Simulation summary

We ran r2SCAN meta-GGA on chromium diffusion along the (101̄2)[12̄10] symmetric tilt grain boundary in hexagonal close-packed ruthenium (remark: this method missed its lab check; may depend on the cell's width) and found that its migration barrier of the Cr interstitial or interstitialcy (along [10-1-1]) is 2.42 eV.